First-principles data

α-aluminum oxide, hafnium atom occupying an aluminum lattice site next to a zinc atom occupying an aluminum lattice site (Hf(Al)–Zn(Al)), charge +1, spin 1/2, about C1 symmetry, nucleus: O with 4 Al at 1.86 to 1.99 Å, 2.4 Å from the atom with the most spin / HSE (remark: HSE06, which gave the structure, may spread the hole too far) / isotropic ¹⁷O hyperfine coupling a -12.1 MHz / axial ¹⁷O hyperfine coupling b (A∥ = a + 2b) -15.1 MHz / quadrupole coupling eQVzz/h of ¹⁷O 2.74 MHz / field-gradient asymmetry η 0.40 / net spin on the atom (in its Voronoi cell) 0.087 electrons / net s spin on the atom (in its PAW sphere) 0.002 electrons
hydroxylated α-cristobalite SiO2(101) with 4.9 single silanols per nm², etch step (*NH)3SiF + HF(g) + HF(g) → (*NH)2SiF2 + *NH2 + HF(g) (HF breaking the Si-N back bond, with a second HF as the proton's relay; NH in place of three of the site's O neighbours), A = 1.63 nm² per surface cell / rev-vdW-DF2//r2SCAN+rVV10 (remark: not checked against measurements) / reaction energy (from the separated reactants to the separated products) -0.33 eV / reaction energy (from the separated reactants to the separated products, at the best site found) -0.62 eV / reaction energy (from the separated reactants to the adsorbed products, before desorption) -0.84 eV
reaction Al(CH3)3* → Al(CH3)2* + CH3* on Ru(10-15) precovered with 1.8 acac per nm², 1.69 nm² cell, acac: acetylacetonate / harmonic transition-state theory on optB88-vdW//rev-vdW-DF2 (remark: the same calculation in rev-vdW-DF2 missed its lab check on clean surfaces' barriers; may be too fast, as any rise to the separated fragments isn't counted) / log10 of the forward rate constant in s⁻¹ (200 °C) 12.6 / log10 of the forward rate constant in s⁻¹ (300 °C) 12.6 / log10 of the forward rate constant in s⁻¹ (400 °C) 12.6 / log10 of the reaction probability per collision from the gas (300 °C, if the layer doesn't block it) 0.0
bare tetragonal SrTiO3(001), TiO2-ended, ordered monolayer of the amine C10H6F17N (R-NH2 → RNH2*, R = 1H,1H,2H,2H-perfluorodecyl), molecular coverage 1.65 nm⁻², 1 per periodic cell / BEEF-vdW on rev-vdW-DF2 geometries (remark: not checked against measurements) / reaction energy per molecule (from the uncoated surface and the gas, negative if favourable) -1.75 eV
interstitial O atom close to the interface between SiO2 and 4H-SiC(11-20), 0.6 Å inside a-SiO2 from interface 1, Si coordination number 2 (q = +2) and 2 (q = -2) / HISS (remark: one site in one model; a metastable level in HSE06; the defect moves or rebonds away from this site; the same calculation in HSE06 missed its lab check) / transition level above valence band of 4H-SiC (+2/+1) 1.38 eV / transition level above valence band of 4H-SiC (+1/0) 1.19 eV
h-boron nitride, aluminum atom occupying a boron lattice site next to a nitrogen vacancy defect (Al(B)–Vac(N)), at the measured lattice, charge 0, spin 1/2, about C2 symmetry, nucleus: N with 3 B at 1.44 to 1.45 Å, 3.78 Å from the atom with the most spin, mean of 2 alike / DD-PBE0 on HSE06 geometries / isotropic ¹⁴N hyperfine coupling a 1.01 MHz / axial ¹⁴N hyperfine coupling b (A∥ = a + 2b) 0.18 MHz / quadrupole coupling eQVzz/h of ¹⁴N 0.15 MHz / net spin on the atom (in its Voronoi cell) 0.002 electrons
reaction Ir(CH2CHCHCH2)(Cp)* + O* → Ir(cyclo[CCHCHCHCH])(CH2CHCHCH2)* + OH* on Ir(111) precovered with 7.4 O per nm², lateral cell area: 1.61 nm² / optB88-vdW//rev-vdW-DF2 (remark: the same calculation in rev-vdW-DF2 missed its lab check on clean surfaces' barriers) / activation barrier from the separately adsorbed reactants 0.74 eV
bare InAs(110), etch step *AsH2 + *AsH → *As + AsH3(g) (AsH3 forming from AsH2 and a neighbouring AsH; once the site has reacted with 3 HBr), 1.57 nm² cell / RPBE//r2SCAN+rVV10 (remark: not checked against measurements; the initial surface may have a lower form) / reaction energy (to the separated products) -0.03 eV / reaction energy (to the adsorbed products, before desorption) 0.69 eV
4H-silicon carbide, antisite carbon on the silicon sublattice next to a phosphorus atom occupying a silicon lattice site (C(Si)–P(Si)), polytype 4H, defect charge -1, Si position with 4-fold C coordination at 1.88-1.89 Å / r²SCAN (remark: such values missed their lab check) / initial-state C 1s binding-energy shift from the perfect crystal (one atom 3.6 Å from the defect's centre) 0.22 eV / initial-state Si 2p binding-energy shift from the perfect crystal (mean over 2 atoms 3.7 Å from the defect's centre) -0.60 eV / initial-state C 1s binding-energy shift from the perfect crystal (one atom 4.2 Å from the defect's centre) -0.56 eV / initial-state Si 2p binding-energy shift from the perfect crystal (one atom 4.2 Å from the defect's centre) -0.57 eV / initial-state C 1s binding-energy shift from the perfect crystal (one atom 4.7 Å from the defect's centre) -0.56 eV
monoclinic HfO2(001) film on an amorphous SiO2 substrate, Hf atom (bonded to 6 O at 2.10 to 2.60 Å and 1 Hf at 3.56 Å; 1.8 Å from the defect's centre; 6.4 Å into the monoclinic HfO2 from the other interface) at an O vacancy (charge -2; 5.9 Å into the monoclinic HfO2 from the interface) in a stack / HSE (remark: one small model of the interface) / intrinsic-atomic-orbital (IAO) charge of Hf (ground state) 1.06 e
titanium carbide in Fm-3m, lithium atom occupying a titanium lattice site (Li(Ti)), rich limits from the elemental reference phases or the onset of spontaneous vacancy formation, neglecting secondary compound phases / PBEsol on r2SCAN geometries (remark: not checked against measurements) / solution energy (Ti-rich, Li from bulk Li) 4.71 eV / solution energy (C-rich, Li from bulk Li) 4.04 eV
4-atom Mn cluster on clean Si(100), p(2×2) asymmetric-dimer reconstruction, minimum-energy configuration found, non-reacted with the surface / rev-vdW-DF2 (remark: the same calculation in r2SCAN+rVV10 missed its lab check; includes a change of depth between the clusters; its magnetic state differs between methods; the flat form isn't level) / energy to split into adsorbed clusters of 2 and 2 atoms 0.63 eV
otherwise adsorbate-free GaP(110) surface, reaction Al(CH3)2* → AlCH3* + CH3(g) (desorption of a radical) at a surface P atom, lateral cell area of 1.25 nm² / r2SCAN+rVV10 / length of the Al-C bond before it breaks 1.95 Å
OsAl in Pm-3m, free-standing 0.96 nm diameter [111] nanowire, 28 atoms per repeat, as Al14Os14, 300 K, current along the wire, by projection on atomic spheres / r²SCAN (remark: magnetic here, unlike the bulk, perhaps spuriously; functionals differ widely on its moments) / share of the ballistic conductance (on the undercoordinated atoms) 76.0 %
gaseous As(OEt)2, name: diethoxoarsenic / binary-encounter-Bethe (BEB) theory on G0W0 levels//ωB97X-D3(BJ) (remark: this method missed its lab check) / peak total electron-impact ionization cross section 19.1 Å²
CH2OH(a) → HCHO(a) + H(a) on the Al-terminated (100) face of NiAl / rev-vdW-DF2 / O-H distance in the transition state (breaking bond) 1.36 Å / magnitude of the transition state's imaginary frequency (rigid slab) 1339 cm-1 / net Bader charge on the adsorbate in the transition state -1.55 e / zero-point correction to the forward barrier -0.19 eV